LC-ωPBE-D3(BJ)/SMD//B3LYP-D4 predicts that the aqueous cleavage of the Si-N bond of Si(OH)3-NHSi(OH)3 (a cluster model of silicon nitride) by HF with H3PO4 (3 further explicit waters, etchant at 1 mol/L, its parts already together, associative path) (remark: this method missed its lab check) has a ΔG(separated reactants → reactant complex) at 25 °C of 21.7 kJ/mol, a free energy ΔG of the reaction intermediate referenced to infinitely separated reactants (adduct, 25 °C) of -2.4 kJ/mol, a ΔG(isolated reactants → transition state 2) for cleavage of the Si–N bond at 25 °C of 5.8 kJ/mol and a ΔG of the product complex vs. separated reactants (25 °C) of -60.8 kJ/mol.

PBE0-D3(BJ)/SMD//B3LYP-D4 predicts that Si–O bond cleavage in SiF3-OSiF3 (a cluster model of SiO2) by H3PO4 in aqueous solution (3 further explicit waters, etchant at 1 mol/L, associative path) (remark: this method missed its lab check) has a ΔG(separated reactants → reactant complex) at 25 °C of 19.2 kJ/mol, a ΔG at 25 °C from the separated reactants to the first transition state (Si–O bond formation with hydrogen transfer) of 20.3 kJ/mol, a free energy of intermediate 1 (adduct) at 25 °C with respect to the separated reactants of -1.1 kJ/mol, a Gibbs free energy of TS2 (Si–O bond formation) relative to the separated reactants at 25 °C of 21.9 kJ/mol, a relative Gibbs energy of the adduct INT2 (25 °C, separated reactants as zero) of 0.4 kJ/mol and a Gibbs free energy at 25 °C of the 3rd activated complex (Si-O bond scission plus 2 hydrogen transfers) minus that of the isolated reactants of 35.1 kJ/mol.

LC-ωPBE-D3(BJ)/SMD//B3LYP-D4 gives hydrolytic Hf–N bond scission by H2O in aqueous solution (oxidised hafnium nitride surface modelled as a Hf(OH)3-NH2 cluster) (3 further explicit waters, in pure water, hydrolysis) (remark: this method missed its lab check; includes the metal's uptake of water; the metal may hold too few waters) a ΔG(separated reactants → reactant complex) at 25 °C of -122.8 kJ/mol, a relative Gibbs free energy of the Hf–N cleavage TS at 25 °C (separated reactants = 0) of -69.7 kJ/mol and a ΔG of the product complex vs. separated reactants (25 °C) of -108.2 kJ/mol.

LC-ωPBE-D3(BJ)/SMD//B3LYP-D4 predicts that the aqueous cleavage of the Si-Ge bond of SiH(GeH3)(OH)-GeH3 (a cluster model of SiGe) by HF2⁻ with NH4⁺ (3 further explicit waters, etchant at 1 mol/L, its parts already together, associative path) (remark: this method missed its lab check) has a ΔG(separated reactants → reactant complex) at 25 °C of 20.1 kJ/mol, a Gibbs free energy of the first transition state (Si-F bond formation) relative to the separated reactants at 25 °C of 60.2 kJ/mol, a free energy of intermediate 1 (adduct) at 25 °C with respect to the separated reactants of 43.1 kJ/mol, a ΔG(isolated reactants → transition state 2) for cleavage of the Si–Ge bond at 25 °C of 74.0 kJ/mol, a Gibbs energy of the 2nd intermediate with respect to the infinitely separated reactants at 25 °C (bond ruptured, new group attached to the centre) of 62.2 kJ/mol and a TS3 Gibbs energy vs. free reactants (3 H transfers, 25 °C) of 60.8 kJ/mol.

LC-ωPBE-D3(BJ)/SMD//B3LYP-D4 gives the aqueous cleavage of the Ge-Si bond of GeH2-Si on an edge of a ten-atom cage cut from silicon and capped with H, as on a (100) face, with Si elsewhere (a cluster model of SiGe) by OH⁻ (3 further explicit waters, etchant at 1 mol/L, direct path with no adduct) (remark: this method missed its lab check) a ΔG(separated reactants → reactant complex) at 25 °C of 30.9 kJ/mol, a Gibbs free energy of the intermediate (bond cleaved, new group on the central atom) relative to the separated reactants at 25 °C of 104.2 kJ/mol, a Gibbs free energy of the second transition state (H transfer) relative to the separated reactants at 25 °C of 131.5 kJ/mol and a ΔG of the product complex vs. separated reactants (25 °C) of 56.7 kJ/mol.

ωB97M-V/SMD//B3LYP-D4 predicts that the aqueous oxidation of the Si-H bond of SiF3-H by H2O2 with F⁻ (3 further explicit waters, etchant at 1 mol/L, its parts already together, multistep oxidation) (remark: this method missed its lab check) has a ΔG(separated reactants → reactant complex) at 25 °C of 17.5 kJ/mol, a free energy of intermediate 1 (adduct) at 25 °C with respect to the separated reactants of 10.0 kJ/mol, a Gibbs free energy of TS2 (Si–O bond formation with H transfer) relative to the separated reactants at 25 °C of 27.1 kJ/mol, a relative Gibbs energy of the adduct INT2 (25 °C, separated reactants as zero) of 0.5 kJ/mol, a ΔG‡ for Si-O bond cleavage via TS3 measured from the separated reactants at 25 °C of 7.1 kJ/mol and a Gibbs free energy change for forming the third intermediate (adduct) from the isolated reactants at 25 °C of -3.5 kJ/mol.

ωB97M-V/C-PCM//B3LYP-D4 gives the aqueous cleavage of the Ta-O bond of TaO(OH)2-OTaO(OH)2 (a cluster model of Ta2O5) by oxalic acid (3 further explicit waters, etchant at 1 mol/L, a path on which the metal first binds the new group) (remark: this method missed its lab check; includes the metal's uptake of water; the metal may hold too few waters; forms with a further bridge, which can be much lower, were left out) a ΔG(separated reactants → reactant complex) at 25 °C of -104.0 kJ/mol, a Gibbs free energy of the first transition state (Ta-O bond formation) relative to the separated reactants at 25 °C of -112.4 kJ/mol, a ΔG of the first intermediate (bond unbroken, new non-aqua ligand on the metal) vs. separated reactants at 25 °C of -156.1 kJ/mol, a Gibbs free energy of TS2 (Ta–O bond formation) relative to the separated reactants at 25 °C of -113.3 kJ/mol, a relative Gibbs energy ΔG of INT2 (bond uncleaved, incoming non-water group bound to the metal, 25 °C, separated reactants as zero) of -195.3 kJ/mol and a TS3 Gibbs energy vs. free reactants (2 H transfers, 25 °C) of -132.9 kJ/mol.

PBE0-D3(BJ)/SMD//B3LYP-D4 predicts that aqueous HCl-assisted H2O2 oxidation of the Ge-H bond of GeH2(SiH3)-H, a cluster model for SiGe (3 further explicit waters, etchant at 1 mol/L, its parts already together, one-step oxidation) (remark: this method missed its lab check) has a ΔG(separated reactants → reactant complex) at 25 °C of 24.9 kJ/mol, a ΔG_TS vs. isolated reactants (Ge–O + H–O formation, Ge–H + O–O scission, T = 25 °C) of 106.3 kJ/mol and a ΔG of the product complex vs. separated reactants (25 °C) of -350.0 kJ/mol.

PBE0-D3(BJ)/SMD//B3LYP-D4 gives the aqueous cleavage of the Si-Ge bond of SiH(GeH3)2-GeH3 (a cluster model of SiGe) by OH⁻ with N(CH3)4⁺ (3 further explicit waters, etchant at 1 mol/L, its parts already together, associative path) (remark: this method missed its lab check) a ΔG(separated reactants → reactant complex) at 25 °C of 24.6 kJ/mol, a Gibbs free energy of the first transition state (Si-O bond formation) relative to the separated reactants at 25 °C of 52.1 kJ/mol, a free energy of intermediate 1 (adduct) at 25 °C with respect to the separated reactants of 27.2 kJ/mol, a Gibbs energy of the 2nd intermediate with respect to the infinitely separated reactants at 25 °C (bond ruptured, new group attached to the centre) of 20.1 kJ/mol, a G_rel of the 3rd TS (H transfer, T = 25 °C, zero at separated reactants) of 27.5 kJ/mol and a ΔG of the product complex vs. separated reactants (25 °C) of -33.9 kJ/mol.

LC-ωPBE-D3(BJ)/SMD//B3LYP-D4 predicts that OH⁻-mediated Si–N bond scission in the SiCN model cluster SiF3-NHSi(CH3)3 in water (3 further explicit waters, etchant at 1 mol/L, associative path) (remark: this method missed its lab check) has a ΔG(separated reactants → reactant complex) at 25 °C of 35.2 kJ/mol, a ΔG at 25 °C from the separated reactants to the first transition state (Si–O bond formation with hydrogen transfer) of 37.7 kJ/mol, a free energy of intermediate 1 (adduct) at 25 °C with respect to the separated reactants of -59.0 kJ/mol, a Gibbs free energy of the second transition state (H transfer) relative to the separated reactants at 25 °C of -13.9 kJ/mol, a relative Gibbs energy of the adduct INT2 (25 °C, separated reactants as zero) of -19.1 kJ/mol and a Gibbs free energy change for forming the third intermediate (adduct) from the isolated reactants at 25 °C of -38.6 kJ/mol.

ωB97M-V/C-PCM//B3LYP-D4 gives the aqueous cleavage of the Hf-O bond of HfF3-OHf(OH)3 (a cluster model of HfO2) by OH⁻ (3 further explicit waters, etchant at 1 mol/L, hydrolysis) (remark: this method missed its lab check; includes the metal's uptake of water; the metal may hold too few waters; forms with a further bridge, which can be much lower, were left out) a ΔG(separated reactants → reactant complex) at 25 °C of -259.3 kJ/mol, a relative Gibbs free energy of the Hf–O cleavage TS at 25 °C (separated reactants = 0) of -179.7 kJ/mol and a ΔG of the product complex vs. separated reactants (25 °C) of -200.5 kJ/mol.

ωB97M-V/C-PCM//B3LYP-D4 gives the aqueous cleavage of the Si-O bond of Si(OSiH3)(OH)2-OSiH3 (a cluster model of SiO2) by OH⁻ (6 further explicit waters, etchant at 1 mol/L, associative path) (remark: this method missed its lab check) a ΔG(separated reactants → reactant complex) at 25 °C of -22.9 kJ/mol, a ΔG at 25 °C from the separated reactants to the first transition state (Si–O bond formation with hydrogen transfer) of 40.1 kJ/mol, a free energy ΔG of the reaction intermediate referenced to infinitely separated reactants (adduct, 25 °C) of 3.1 kJ/mol, a ΔG(isolated reactants → transition state 2) for cleavage of the Si–O bond at 25 °C of 26.7 kJ/mol and a ΔG of the product complex vs. separated reactants (25 °C) of -17.4 kJ/mol.

r2SCAN-D4/SMD//B3LYP-D4 predicts that Al–O bond cleavage in Al(OH)2(H2O)-OAl(OH)2(H2O) (a cluster model of Al2O3) by HBr in aqueous solution (3 further explicit waters, etchant at 1 mol/L, its parts already together, direct path with no adduct) (remark: this method missed its lab check; includes the metal's uptake of water; the metal may hold too few waters; forms with a further bridge, which can be much lower, were left out) has a ΔG(separated reactants → reactant complex) at 25 °C of -47.0 kJ/mol and a ΔG of the product complex vs. separated reactants (25 °C) of -15.0 kJ/mol.

ωB97M-V/C-PCM//B3LYP-D4 gives the wet-etch reaction in which aqueous F⁻ breaks the Si-Si bond of silicon modeled as a Si(OH)3-SiH(SiH3)2 cluster (3 further explicit waters, etchant at 1 mol/L, associative path) (remark: this method missed its lab check) a ΔG(separated reactants → reactant complex) at 25 °C of 5.4 kJ/mol, a Gibbs free energy of the first transition state (Si-F bond formation) relative to the separated reactants at 25 °C of 35.0 kJ/mol, a free energy of intermediate 1 (adduct) at 25 °C with respect to the separated reactants of 17.7 kJ/mol, a relative Gibbs energy of TS2 (Si-Si cleavage, 25 °C, separated reactants = 0) of 25.3 kJ/mol, a Gibbs energy of the 2nd intermediate with respect to the infinitely separated reactants at 25 °C (bond ruptured, new group attached to the centre) of -9.7 kJ/mol and a G_rel of the 3rd TS (H transfer, T = 25 °C, zero at separated reactants) of 7.2 kJ/mol.

DLPNO-CCSD(T)/CBS//B3LYP-D4 plus ωB97M-V/SMD solvation gives Si–Si bond cleavage in the silicon cluster model SiH3-SiH3 by HF2⁻ in aqueous solution (1 further explicit water, etchant at 1 mol/L, associative path) (remark: this method missed its lab check; with so few waters the separated reactants lie too high, so the etchant seems too reactive) a ΔG(separated reactants → reactant complex) at 25 °C of 32.4 kJ/mol, a free energy ΔG of the reaction intermediate referenced to infinitely separated reactants (adduct, 25 °C) of 68.6 kJ/mol, a relative Gibbs energy of TS2 at 25 °C (Si-Si bond cleavage and 2 H transfers, separated reactants = 0) of 106.2 kJ/mol and a ΔG of the product complex vs. separated reactants (25 °C) of -78.5 kJ/mol.

LC-ωPBE-D3(BJ)/SMD//B3LYP-D4 predicts that the aqueous oxidation of the Al-P bond of AlCl2(H2O)-PH2 (a cluster model of AlP) by H2O2 (3 further explicit waters, etchant at 1 mol/L, multistep oxidation) (remark: this method missed its lab check; includes the metal's uptake of water; the metal may hold too few waters) has a ΔG(separated reactants → reactant complex) at 25 °C of 0.3 kJ/mol, a ΔG_TS1 relative to infinitely separated reactants (transfer of 3 H), 25 °C of 24.3 kJ/mol, a Gibbs energy of I1 relative to the free reactants, with the bond whole and no new non-water group on the metal, at 25 °C of -63.6 kJ/mol, a Gibbs free energy of TS2 (Al–O bond formation) relative to the separated reactants at 25 °C of -37.5 kJ/mol, a relative Gibbs energy ΔG of INT2 (bond uncleaved, incoming non-water group bound to the metal, 25 °C, separated reactants as zero) of -51.9 kJ/mol and a TS3 Gibbs energy vs. free reactants (2 H transfers, 25 °C) of -29.6 kJ/mol.

r2SCAN-D4/SMD//B3LYP-D4 predicts that breaking of the Si-H bond of SiF3-H by HF2⁻ ions accompanied by NH4⁺ in aqueous solution (3 further explicit waters, etchant at 1 mol/L, its parts already together, associative path) (remark: this method missed its lab check) has a ΔG(separated reactants → reactant complex) at 25 °C of 29.0 kJ/mol, a free energy of intermediate 1 (adduct) at 25 °C with respect to the separated reactants of 6.9 kJ/mol, a Gibbs free energy of TS2 (Si–F bond formation) relative to the separated reactants at 25 °C of 15.3 kJ/mol, a relative Gibbs energy of the adduct INT2 (25 °C, separated reactants as zero) of -13.0 kJ/mol, a Gibbs free energy change for forming the third intermediate (adduct) from the isolated reactants at 25 °C of -26.1 kJ/mol and a Gibbs free energy of TS4 relative to the separated reactants (Si-F formation, H transfer) at 25 °C of 1.2 kJ/mol.

ωB97M-V/SMD//B3LYP-D4 gives the aqueous cleavage of the Y-O bond of Y(OH)F(H2O)-OY(OH)2(H2O) (a cluster model of Y2O3) by F⁻ (3 further explicit waters, etchant at 1 mol/L, a path on which the metal first binds the new group) (remark: this method missed its lab check; includes the metal's uptake of water; the metal may hold too few waters; forms with a further bridge, which can be much lower, were left out) a ΔG(separated reactants → reactant complex) at 25 °C of -61.9 kJ/mol, a Gibbs free energy of the first transition state (Y-F bond formation) relative to the separated reactants at 25 °C of -38.8 kJ/mol and a ΔG of the product complex vs. separated reactants (25 °C) of -45.4 kJ/mol.

ωB97M-V/SMD//B3LYP-D4 gives aqueous-phase OH⁻ attack cleaving the Ge–N linkage of the GeF3-NH2 cluster representing an oxidized germanium nitride surface (3 further explicit waters, etchant at 1 mol/L, associative path) (remark: this method missed its lab check) a ΔG(separated reactants → reactant complex) at 25 °C of 32.7 kJ/mol, a ΔG at 25 °C from the separated reactants to the first transition state (Ge–O bond formation with hydrogen transfer) of 38.2 kJ/mol, a free energy of intermediate 1 (adduct) at 25 °C with respect to the separated reactants of -96.1 kJ/mol, a relative Gibbs energy of the adduct INT2 (25 °C, separated reactants as zero) of -69.4 kJ/mol, a TS3 Gibbs energy vs. free reactants (2 H transfers, 25 °C) of -65.7 kJ/mol and a Gibbs free energy change for forming the third intermediate (adduct) from the isolated reactants at 25 °C of -137.1 kJ/mol.

ωB97M-V/SMD//B3LYP-D4 gives the aqueous cleavage of the Si-O bond of Si(OH)3-OC(O)CH3 (a cluster model of deposited SiO2) by HF with H3O⁺ (3 further explicit waters, etchant at 1 mol/L, its parts already together, associative path) (remark: this method missed its lab check) a ΔG(separated reactants → reactant complex) at 25 °C of 23.3 kJ/mol, a ΔG at 25 °C from the separated reactants to the first transition state (Si–F bond formation with hydrogen transfer) of 47.5 kJ/mol, a free energy ΔG of the reaction intermediate referenced to infinitely separated reactants (adduct, 25 °C) of 6.6 kJ/mol and a ΔG of the product complex vs. separated reactants (25 °C) of -14.2 kJ/mol.

ωB97M-V/SMD//B3LYP-D4 gives rupture of the silicon–oxygen bond of the low-k organosilicate model compound Si(CH3)2(OH)-OSi(OH)3 by the F⁻ anion in an aqueous medium (3 further explicit waters, etchant at 1 mol/L, associative path) (remark: this method missed its lab check) a ΔG(separated reactants → reactant complex) at 25 °C of 5.5 kJ/mol, a free energy ΔG of the reaction intermediate referenced to infinitely separated reactants (adduct, 25 °C) of 52.8 kJ/mol, a ΔG(isolated reactants → transition state 2) for cleavage of the Si–O bond at 25 °C of 70.0 kJ/mol and a ΔG of the product complex vs. separated reactants (25 °C) of 32.5 kJ/mol.

r2SCAN-D4/SMD//B3LYP-D4 gives the aqueous cleavage of the Si-N bond of Si(NH2)F2-N(SiH3)2 (a cluster model of silicon nitride) by HF with H3PO4 (3 further explicit waters, etchant at 1 mol/L, its parts already together, associative path) (remark: this method missed its lab check) a ΔG(separated reactants → reactant complex) at 25 °C of 18.4 kJ/mol, a free energy of intermediate 1 (adduct) at 25 °C with respect to the separated reactants of -32.0 kJ/mol, a Gibbs free energy of TS2 (Si–O bond formation) relative to the separated reactants at 25 °C of -13.0 kJ/mol, a Gibbs free energy change for forming the third intermediate (adduct) from the isolated reactants at 25 °C of -73.9 kJ/mol, a relative Gibbs energy of TS4 (Si-N bond breaking, 25 °C, separated reactants set to zero) of -46.7 kJ/mol and a ΔG of the product complex vs. separated reactants (25 °C) of -77.8 kJ/mol.

ωB97M-V/C-PCM//B3LYP-D4 gives HF2⁻-mediated Si–Ge bond scission in the SiGe model cluster SiF3-Ge(GeH3)3 in water (3 further explicit waters, etchant at 1 mol/L, associative path) (remark: this method missed its lab check) a ΔG(separated reactants → reactant complex) at 25 °C of 31.8 kJ/mol, a free energy of intermediate 1 (adduct) at 25 °C with respect to the separated reactants of -6.5 kJ/mol, a Gibbs free energy of TS2 (Si–F bond formation with H transfer) relative to the separated reactants at 25 °C of 4.6 kJ/mol, a relative Gibbs energy of the adduct INT2 (25 °C, separated reactants as zero) of -11.6 kJ/mol, a ΔG(INT3) vs. separated reactants (bond broken, new group on the center, 25 °C) of -15.6 kJ/mol and a ΔG of the product complex vs. separated reactants (25 °C) of -108.5 kJ/mol.

PBE0-D3(BJ)/SMD//B3LYP-D4 predicts that Ge–O bond cleavage of the Ge(GeH3)3–OGeH3 cluster (native GeOx model) by HF in water (3 further explicit waters, etchant at 1 mol/L, associative path) (remark: this method missed its lab check) has a ΔG(separated reactants → reactant complex) at 25 °C of 10.9 kJ/mol, a free energy ΔG of the reaction intermediate referenced to infinitely separated reactants (adduct, 25 °C) of 25.0 kJ/mol and a ΔG of the product complex vs. separated reactants (25 °C) of 18.3 kJ/mol.

ωB97M-V/SMD//B3LYP-D4 gives the aqueous cleavage of the Ga-O bond of Ga(OH)2(H2O)-OSn(OH)3 (a cluster model of an oxide of In, Ga, Zn or Sn, such as IGZO or ITO) by HF with H3O⁺ (3 further explicit waters, etchant at 1 mol/L, its parts already together, a path on which the metal first binds the new group) (remark: this method missed its lab check; includes the metal's uptake of water; the metal may hold too few waters; forms with a further bridge, which can be much lower, were left out) a ΔG(separated reactants → reactant complex) at 25 °C of -108.9 kJ/mol, a Gibbs activation energy ΔG‡ of TS1 measured from the separate reactants (2 H transfers with formation of the Ga-F bond, 25 °C) of -84.6 kJ/mol, a ΔG(separated reactants → intermediate) at 25 °C, with the bond still intact and a new ligand other than water on the metal of -137.4 kJ/mol, a Gibbs energy of the Ga–O cleavage/H-transfer transition state TS2 at 25 °C relative to the reactants at infinite separation of -83.2 kJ/mol and a ΔG of the product complex vs. separated reactants (25 °C) of -120.0 kJ/mol.

PBE0-D3(BJ)/SMD//B3LYP-D4 predicts that the SiH3-GeH3 + HF2⁻ + NH4⁺ reaction (aqueous, Si-Ge cleavage, SiGe cluster model) (3 further explicit waters, etchant at 1 mol/L, its parts already together, associative path) (remark: this method missed its lab check) has a ΔG(separated reactants → reactant complex) at 25 °C of 27.8 kJ/mol, a Gibbs activation energy ΔG‡ of TS1 measured from the separate reactants (2 H transfers with formation of the Si-F bond, 25 °C) of 69.5 kJ/mol, a free energy of intermediate 1 (adduct) at 25 °C with respect to the separated reactants of 58.4 kJ/mol, a Gibbs energy of the 2nd intermediate with respect to the infinitely separated reactants at 25 °C (bond ruptured, new group attached to the centre) of 82.5 kJ/mol, a G_rel of the 3rd TS (H transfer, T = 25 °C, zero at separated reactants) of 79.5 kJ/mol and a ΔG of the product complex vs. separated reactants (25 °C) of -39.2 kJ/mol.

r2SCAN-D4/SMD//B3LYP-D4 predicts that aqueous hydrolysis of the silicon–nitrogen bond by H2O in silicon nitride modeled as the Si(NH2)2(OH)-NHSiH3 cluster (1 further explicit water, in pure water, associative path) (remark: this method missed its lab check) has a ΔG(separated reactants → reactant complex) at 25 °C of 5.0 kJ/mol, a Gibbs activation energy ΔG‡ of TS1 measured from the separate reactants (2 H transfers with formation of the Si-O bond, 25 °C) of 56.5 kJ/mol, a free energy of intermediate 1 (adduct) at 25 °C with respect to the separated reactants of -13.1 kJ/mol, a relative Gibbs energy of the adduct INT2 (25 °C, separated reactants as zero) of 32.3 kJ/mol, a Gibbs free energy change for forming the third intermediate (adduct) from the isolated reactants at 25 °C of 23.3 kJ/mol and a relative Gibbs energy of TS4 (Si-N bond breaking, 25 °C, separated reactants set to zero) of 26.3 kJ/mol.

ωB97M-V/SMD//B3LYP-D4 predicts that HF-induced Si–C bond scission in Si(OH)3–CH3 (low-k OSG cluster model) in water (4 further explicit waters, etchant at 1 mol/L, associative path) (remark: this method missed its lab check) has a ΔG(separated reactants → reactant complex) at 25 °C of 21.2 kJ/mol, a Gibbs activation energy ΔG‡ of TS1 measured from the separate reactants (2 H transfers with formation of the Si-F bond, 25 °C) of 66.9 kJ/mol, a free energy ΔG of the reaction intermediate referenced to infinitely separated reactants (adduct, 25 °C) of 28.6 kJ/mol, a Gibbs free energy of TS2 (Si–C bond cleavage with 4 H transfers) relative to the separated reactants at 25 °C of 167.6 kJ/mol and a ΔG of the product complex vs. separated reactants (25 °C) of -91.1 kJ/mol.

LC-ωPBE-D3(BJ)/SMD//B3LYP-D4 predicts that Y–O bond cleavage in YF2(H2O)-OY(OH)2(H2O) (a cluster model of Y2O3) by H2O2 in aqueous solution with the reagent's O–O bond left intact (3 further explicit waters, etchant at 1 mol/L, a path on which the metal first binds the new group) (remark: this method missed its lab check; includes the metal's uptake of water; the metal may hold too few waters; forms with a further bridge, which can be much lower, were left out) has a ΔG(separated reactants → reactant complex) at 25 °C of -74.3 kJ/mol, a Gibbs free energy of the first transition state (Y-O bond formation) relative to the separated reactants at 25 °C of -60.7 kJ/mol, a ΔG of the first intermediate (bond unbroken, new non-aqua ligand on the metal) vs. separated reactants at 25 °C of -68.9 kJ/mol, a relative Gibbs energy ΔG of INT2 (bond uncleaved, incoming non-water group bound to the metal, 25 °C, separated reactants as zero) of -81.1 kJ/mol, a ΔG of INT3 vs. separated reactants (bond intact, new ligand other than H2O on the metal, 25 °C) of -82.8 kJ/mol and a relative Gibbs energy of TS4 (Y-O bond breaking, 25 °C, separated reactants set to zero) of -41.7 kJ/mol.

r2SCAN-D4/SMD//B3LYP-D4 predicts that OH⁻-mediated Ti–O bond scission in the TiO2 model cluster TiF3-OTi(OH)3 in water (3 further explicit waters, etchant at 1 mol/L, hydrolysis) (remark: this method missed its lab check; includes the metal's uptake of water; the metal may hold too few waters; forms with a further bridge, which can be much lower, were left out) has a ΔG(separated reactants → reactant complex) at 25 °C of -89.3 kJ/mol and a ΔG of the product complex vs. separated reactants (25 °C) of -69.1 kJ/mol.

LC-ωPBE-D3(BJ)/SMD//B3LYP-D4 predicts that Ti–O bond cleavage in Ti(OH)2F-OTi(OH)3 (a cluster model of TiO2) by H2O2 in aqueous solution with the reagent's O–O bond left intact (3 further explicit waters, etchant at 1 mol/L, a path on which the metal first binds the new group) (remark: this method missed its lab check; includes the metal's uptake of water; the metal may hold too few waters; forms with a further bridge, which can be much lower, were left out) has a ΔG(separated reactants → reactant complex) at 25 °C of -3.4 kJ/mol, a ΔG at 25 °C from the separated reactants to the first transition state (Ti–O bond formation with hydrogen transfer) of 11.6 kJ/mol, a ΔG of the first intermediate (bond unbroken, new non-aqua ligand on the metal) vs. separated reactants at 25 °C of -22.6 kJ/mol, a Gibbs free energy of the second transition state (H transfer) relative to the separated reactants at 25 °C of -22.1 kJ/mol, a relative Gibbs energy ΔG of INT2 (bond uncleaved, incoming non-water group bound to the metal, 25 °C, separated reactants as zero) of -45.3 kJ/mol and a G_rel of the 3rd TS (H transfer, T = 25 °C, zero at separated reactants) of -8.5 kJ/mol.

r2SCAN-D4/SMD//B3LYP-D4 predicts that the aqueous cleavage of the Ti-O bond of Ti(OH)2F-OTi(OH)3 (a cluster model of TiO2) by water (3 further explicit waters, in pure water, hydrolysis) (remark: this method missed its lab check; includes the metal's uptake of water; the metal may hold too few waters; forms with a further bridge, which can be much lower, were left out) has a ΔG(separated reactants → reactant complex) at 25 °C of -22.8 kJ/mol, a relative Gibbs free energy of the Ti–O cleavage TS at 25 °C (separated reactants = 0) of 23.1 kJ/mol and a ΔG of the product complex vs. separated reactants (25 °C) of 10.2 kJ/mol.